Simulation summary

LDA run on P42/nmc tetragonal HfO2 containing 12.5% tellurium on the metal sites, stress-free, one quasi-random Hf28Te4O64 cell (remark: not checked against measurements; the tetragonal cell is distorted, and is tetragonal only on average) finished: shortest edge length of the pseudo-cubic unit cell = 5.056 Å, median of the three pseudocubic lattice parameters = 5.083 Å, largest of the three pseudocubic cell lengths = 5.183 Å
ωB97M-V//ωB97X-D3(BJ) run on the gas-phase dissociative ionization e⁻ + Zn(NMe2) → Zn + NMe2⁺ + 2 e⁻ (remark: not checked against measurements; a ground state's spin is unsure; the ion is taken intact, though it has a lower isomer) finished: thermochemical threshold E_th(0 K) = 9.15 eV
PBE0-D3(BJ)/SMD//B3LYP-D4 run on breaking of the silicon–oxygen bond of Si(OH)3-OSiH3, a cluster mimicking SiO2, by the F⁻ anion with the NH4⁺ cation in water, 3 further explicit waters, etchant at 1 mol/L, its parts already together, associative path (remark: this method missed its lab check) finished: ΔG‡ at 25 °C (maximum rise in G from the reactants or any prior minimum) = 60.4 kJ/mol, log10 of the Eyring rate constant per bond (s⁻¹) at 25 °C and 1 M preassociated etchant = 2.2
r²SCAN run on Pd5InSe in P4/mmm, r2SCAN structure finished: a-axis ρ₀λ figure of merit in the constant-mean-free-path approximation = 19.3 ×10⁻¹⁶ Ω m², (ρ₀λ)_c, constant mean free path = 18.5 ×10⁻¹⁶ Ω m², ρλ product (constant mean free path, from the direction-averaged conductivity) = 19.0 ×10⁻¹⁶ Ω m²
r2SCAN-D4//ωB97X-D3(BJ) run on gas-phase dissociative electron attachment e⁻ + ZnCpCl → ZnCl⁻ + Cp (remark: not checked against measurements) finished: thermochemical threshold E_th(0 K) = 0.70 eV
r2SCAN+rVV10 run on phosphosilicate glass with one P to eight Si (modelled as Si32P4O74), one Ar atom, at one cell's bottleneck, in a ring of 9 Si, 1 P and 10 O atoms, centred 2.23 Å from the nearest atom of the undisturbed glass, closest contact Ar to O 2.70 Å (remark: not checked against measurements; the glass is a bond-switching model) finished: permeation barrier (highest point on the lowest-barrier path through the glass, relative to the free gas) = 1.03 eV, percolation barrier for diffusion through the glass, measured from the deepest site = 1.14 eV, ZPE correction to the activation energy of permeation = 0.02 eV
r2SCAN+rVV10 run on chlorinated α-Al2O3(0001), with 5.1 terminal Cl and 5.1 bridging OH per nm² (remark: a thin slab's edges, which may be those of its other face) finished: valence band edge position vs. vacuum = -8.77 eV, E_CBM (vs. vacuum) = -2.81 eV
transition-state theory on r2SCAN+rVV10 run on α-cristobalite SiO2(101) slab terminated with chlorine at 4.9 atoms/nm², reaction SiMe3(NMe2) → SiMe3* + NMe2* (opening one of the surface's Si-O bonds; SiMe3(NMe2) = (dimethylamino)trimethylsilane), 1.63 nm² cell, gas at 10 Pa (remark: this method missed its lab check on sticking probabilities; with estimated vibrations) finished: log10 of the attempt frequency for reaction from the adsorbed state in s⁻¹ at 250 °C = 9.2, log k (base 10, k in s⁻¹) for the surface reaction from the adsorbed state at 250 °C = -17.8
r²SCAN run on low-density a-InGaZnO4 model with ρ = 5.24 g·cm⁻³, Ga atom (bonded to 4 O; 2.88 Å from the defect) at interstitial H (charge -1; as a hydroxyl; nearest metals Zn at 2.4 Å, Ga at 2.6 Å, In at 2.6 Å, In at 2.7 Å and Ga at 2.9 Å) (remark: not checked against measurements; a learned potential made the glass; metals trap two of the electrons, and in HSE06 such forms are almost never as stable as charge +1; without the cell's charged background, about 0.2 eV higher per unit of positive charge; with the core hole its sign may differ) finished: initial-state ΔBE(Ga 1s) vs. the Ga mean in the defect-free film = -0.16 eV, Ga 1s BE shift (initial state only, same atom, defective minus pristine) = -0.14 eV
r2SCAN+rVV10 run on interstitial Pd inside the layer in free-standing monolayer 2H-MoS2 (remark: the same atoms are lower as another defect; not checked against measurements) finished: E^f[D^0] with fcc Pd as the Pd reservoir = 6.86 eV
B3LYP-D4/C-PCM with no outer waters run on aqueous [Pd(C3H4N2)(H2O)3]²⁺, square planar, singlet, ligand bound by 1 ring N, protonated at ring N; ligand, in any protonation state: pyrazole finished: largest harmonic wavenumber = 3773 cm⁻¹
transition-state theory on r2SCAN+rVV10 run on amorphous hydrogenated silicon with 10 at.% hydrogen content (simulated as H12Si108), reaction Si-H + H2O → Si-OH + H2 of one molecule with one Si-H bond, at one 1.5 Å bond picked for a low transition state, with the attacked Si bonded to H at 1.50, Si at 2.30, Si at 2.32 and Si at 2.32 Å, and the leaving H to 1 Si (remark: not checked against measurements; a learned potential made the glass; no tunnelling or back reaction) finished: log10 prefactor (s⁻¹, incl. ZPE term, 25 °C) = 12.5, log10 of the reaction rate constant k in s⁻¹ at 400 °C, starting from the molecular precursor state beside the bond = -0.9, log10 prefactor (s⁻¹, incl. ZPE term, 400 °C) = 11.1, log10 of the reaction rate constant k in s⁻¹ at 900 °C, starting from the molecular precursor state beside the bond = 3.8, log10 prefactor (s⁻¹, incl. ZPE term, 900 °C) = 10.7
r2SCAN+rVV10 run on lanthanum substituting for aluminum at the 180-degree domain wall on (21-30) in wurtzite AlN, an IDB* with a kink every 2½ cells, whose step moves those kinks, charge 0, one defect per 82 Å² of wall (remark: not checked against measurements) finished: absolute value of the defect energy difference between the two domains = 0.000 eV
r²SCAN run on V_O in the m-HfO2(010)/W(110) stack (two W(110) electrodes, O excess of 5.6 nm⁻²), 7.3 Å from the electrode's outer plane at interface 2, in the monoclinic HfO2, at a site bonded to 3 Hf, 9.4×10¹³ per cm² (remark: one site in one model; another charge is nearly as low) finished: defect charge state with E_F aligned to the electrode Fermi level = 1 e, ΔN_Bader of the electrode due to the defect (positive for electrons gained) = 0.39, minimum Hf-Hf distance across the vacant site = 3.45 Å
ωB97M-V//ωB97X-D3(BJ) run on gas-phase protolysis Al(CH3CH(CH3)O)(CH3)2 + HCOOH → Al(CH3CH(CH3)O)(HCOO)(CH3) + CH4 finished: Δ_rH(298 K) = -203.4 kJ/mol, reaction free energy ΔG at 100 °C and 1 bar = -182.9 kJ/mol, reaction free energy ΔG at 200 °C and 1 bar = -177.5 kJ/mol, reaction free energy ΔG at 300 °C and 1 bar = -172.2 kJ/mol, reaction free energy ΔG at 400 °C and 1 bar = -166.8 kJ/mol
harmonic transition-state theory on r2SCAN+rVV10//rev-vdW-DF2 run on the reaction BC* → B* + C* on Ni-terminated δ-Ni2Si(100) (axes b < a < c) (remark: the same calculation in rev-vdW-DF2 missed its lab check on barriers) finished: log10 k_fwd (s⁻¹) at 200 °C = -2.4, log10 k_fwd (s⁻¹) at 300 °C = 0.3, log10 k_fwd (s⁻¹) at 400 °C = 2.2, log10 k_b (s⁻¹ per site, unit coverages) at 300 °C = 5.0
rev-vdW-DF2 run on layer of N adatoms on the Si-terminated (10-12) surface of NbSi2, 1.53 nm² cell (remark: the surface itself rearranges; at best metastable in rev-vdW-DF2) finished: work function Φ at 12.4 nm⁻² = 5.02 eV, mean Bader charge per adsorbate at 12.4 per nm² = -1.97 e
RPBE//rev-vdW-DF2 run on Br-precovered (8.8 atoms/nm²), Si-terminated C54-TiSi2(111) with adsorbed SiHCl2, 1.36 nm² cell (remark: the same calculation in rev-vdW-DF2 missed its lab check on clean surfaces; the surface itself rearranges; the layer rearranges into a higher form than its reference, and a lower one may exist; an adsorbed state may be short-lived; the layer has a lower arrangement that the search missed; the search may have missed a lower arrangement of the layer; may include a further rebuilding of the surface; the layer is metastable) finished: E_f [HCl(g)/SiH4(g)/H2(g) reference] = -0.04 eV, weakening of adsorption relative to the clean surface (positive if weaker) = 1.34 eV
PBEsol ΔSCF on r2SCAN+rVV10 geometries run on Mo(110) with one threefold-site O atom per two top-layer Mo atoms (2×1 periodicity), C atom (bonded to 3 H and C) of intact adsorbed EtI, coverage 0.89 per nm² (remark: not checked against measurements) finished: core-level C 1s binding-energy shift (relative to C bonded to 3 H and C in gaseous EtI, after adding the adsorbate-free surface's work function) = -0.98 eV
r2SCAN+rVV10 run on a 5-atom Nb cluster on Ru(0001), lowest heaped or upright form finished: closest Nb···Nb contact within the cluster = 2.58 Å, d_min to surface Ru = 2.48 Å, net atomic charge summed over the cluster, Bader method = 2.59 e, total Hirshfeld spin moment of the cluster = 0.0 μ_B, energy to detach the cluster from the support with its shape held frozen (positive if bound) = 18.50 eV
rev-vdW-DF2 on r2SCAN+rVV10 geometries run on one Ta atom on substrate-free monolayer 1H-MoS2 with a Mo-centred vacancy including three of its first-shell S atoms (cut from the top face) (remark: the same calculation in r2SCAN+rVV10 missed its lab check) finished: binding energy at the most stable site, relative to the free atom (positive = bound) = 9.83 eV, ΔE_min (ref. adatom on pristine sheet) = -6.66 eV
PBEsol run on 6R-CaSi2 (remark: not checked against measurements) finished: ħ²ω_p² (Drude, E ∥ a) = 10.5 eV², square of the intraband plasma energy along the c axis = 5.67 eV²
DD-r2SCAN run on HfO2 in Pca21, F on O's site, in its lowest form at each charge (remark: not checked against measurements) finished: V_rel (q = +1, E_F = VBM) = 0.3 Å^3, relaxation volume in charge state +1 with the Fermi level at the conduction band minimum = 2.1 Å^3, gradient of formation energy against tensile biaxial strain, (001) plane, charge +1, p-type limit (E_F at VBM) = -4 meV/%, strain sensitivity of the charged-state formation energy at the VBM, q = +1, uniaxial tensile stress along [100], signed per unit tensile strain = -21 meV/%
r2SCAN ΔSCF run on CuAu-I ordered InGaAs2 in P-4m2, As on Ga's site, In and Ga in alternate (001) planes (the real alloy is mostly random), charge +2, atom: In with 4 As at 2.61 to 2.68 Å, 4.2 Å from the defect (remark: such values missed their lab check, which had only other elements; one k-point can split like atoms by about 0.3 eV) finished: In 3d BE shift vs. pristine crystal = 0.47 eV, In 3d initial-state CLS vs. defect-free bulk = 0.48 eV, final-state term of the In 3d CLS (referenced to the defect-free bulk) = -0.01 eV